Calculated properties

r2SCAN meta-GGA predicts that O8 Rb1 V3 (P2_1/m) has a depth of the hole polaron level of 1.42 eV, a hole self-trapping energy of 0.53 eV and a depth of the self-trapped hole level on O of 1.42 eV. r²SCAN+rVV10 predicts that C2 F6 (C2/m) has a depth of the hole polaron level of 4.01 eV and a hole self-trapping energy of 1.401 eV. r2SCAN meta-GGA gives orthorhombic CaHfO3 (Pnma) a depth of the hole polaron level of 1.89 eV, a hole self-trapping energy of 0.66 eV and a depth of the self-trapped hole level on O of 1.89 eV. r²SCAN+rVV10 predicts that B1 F3 Na2 O4 S1 (P-1) has a depth of the hole polaron level of 2.93 eV and a hole self-trapping energy of 1.25 eV. r²SCAN+rVV10 predicts that Ge1 S1 Te1 (P2_1/c) has a depth of the hole polaron level of 0.51 eV and a hole self-trapping energy of 0.10 eV. r2SCAN meta-GGA predicts that O8 Ti1 W2 (C2/c) has a depth of the hole polaron level of 1.22 eV and a hole self-trapping energy of 0.40 eV. r²SCAN+rVV10 gives NaTlS3 (Cm) a depth of the hole polaron level of 0.65 eV and a hole self-trapping energy of 0.21 eV. r²SCAN+rVV10 gives monoclinic Na3YCl6 a depth of the hole polaron level of 2.97 eV and a hole self-trapping energy of 1.202 eV. r2SCAN meta-GGA gives Li4 O5 W1 (P-1) a depth of the hole polaron level of 2.57 eV, a hole self-trapping energy of 0.97 eV and a depth of the self-trapped hole level on O of 2.57 eV. r2SCAN meta-GGA gives P1 S1 Se2 Tl1 (Immm) a depth of the hole polaron level of 0.73 eV and a hole self-trapping energy of 0.13 eV. r²SCAN+rVV10 gives Ba1 C2 Ca2 F2 O6 (Cmcm) a depth of the hole polaron level of 2.20 eV and a hole self-trapping energy of 0.924 eV. r2SCAN meta-GGA gives Ba1 Ge2 O5 (Cmce) a depth of the hole polaron level of 2.03 eV and a hole self-trapping energy of 0.727 eV. r²SCAN+rVV10 gives C1 F3 O1 Rb1 (P2_1/c) a depth of the hole polaron level of 3.85 eV, a hole self-trapping energy of 1.88 eV and an activation energy for hole hopping of 0.707 eV. r2SCAN meta-GGA predicts that B3 O9 Ra3 Y1 (R-3) has a depth of the hole polaron level of 2.05 eV and a hole self-trapping energy of 0.835 eV. r2SCAN meta-GGA gives scheelite CaWO4 a depth of the hole polaron level of 1.65 eV and a hole self-trapping energy of 0.457 eV. r2SCAN meta-GGA predicts that Ga3 Li2 O8 Sb1 (R-3m) has a depth of the hole polaron level of 2.10 eV, a hole self-trapping energy of 0.75 eV and a depth of the self-trapped hole level on O of 2.10 eV. r2SCAN meta-GGA gives Li2Ti4O9 (P-3c1) a depth of the hole polaron level of 1.68 eV and a hole self-trapping energy of 0.571 eV. r2SCAN meta-GGA predicts that HfZrO4 (P21/c) has a depth of the hole polaron level of 1.62 eV, a hole self-trapping energy of 0.38 eV and a depth of the self-trapped hole level on O of 1.62 eV. r²SCAN+rVV10 predicts that N6 Zn1 (P2_1/c) has a depth of the hole polaron level of 2.19 eV and a hole self-trapping energy of 0.774 eV. r2SCAN meta-GGA predicts that wolframite-type MgWO4 (P2/c) has a depth of the hole polaron level of 1.91 eV and a hole self-trapping energy of 0.711 eV. r2SCAN meta-GGA predicts that grossite CaAl4O7 has a depth of the hole polaron level of 2.52 eV and a hole self-trapping energy of 0.941 eV. r2SCAN meta-GGA gives Ba6 O8 Zr1 (Fm-3m) a depth of the hole polaron level of 1.43 eV and a hole self-trapping energy of 0.518 eV. r2SCAN meta-GGA predicts that KBiClF3 (Pbca) has a depth of the hole polaron level of 3.31 eV, a hole self-trapping energy of 1.28 eV and an activation energy for hole hopping of 0.634 eV. r2SCAN meta-GGA gives Ca4 O5 Zn1 (I4) a depth of the hole polaron level of 1.83 eV and a hole self-trapping energy of 0.98 eV. r²SCAN+rVV10 gives C2 O4 Sn1 (C2/c) a depth of the hole polaron level of 1.95 eV and a hole self-trapping energy of 0.691 eV. r2SCAN meta-GGA predicts that Ge1 Mg2 N4 Si1 (Pmn2_1) has a depth of the hole polaron level of 0.80 eV and a hole self-trapping energy of 0.25 eV. r²SCAN+rVV10 gives C1 N2 Zn1 (I-42d) a depth of the hole polaron level of 0.92 eV and a hole self-trapping energy of 0.06 eV. r2SCAN meta-GGA predicts that F3 Ge1 (Fm-3m) has a depth of the hole polaron level of 2.36 eV and a hole self-trapping energy of 0.173 eV. r2SCAN meta-GGA gives zircon-type LuVO4 (I4_1/amd) a depth of the hole polaron level of 0.76 eV and a hole self-trapping energy of 0.289 eV. r2SCAN meta-GGA predicts that orthorhombic CaBi2Ta2O9 has a depth of the hole polaron level of 1.31 eV and a hole self-trapping energy of 0.519 eV. r2SCAN meta-GGA gives AcGaO3 (Pm-3m) a depth of the hole polaron level of 1.23 eV and a hole self-trapping energy of 0.426 eV. r2SCAN meta-GGA predicts that double perovskite Ba2ScNbO6 (Fm-3m) has a depth of the hole polaron level of 1.27 eV, a hole self-trapping energy of 0.33 eV and a depth of the self-trapped hole level on O of 1.27 eV.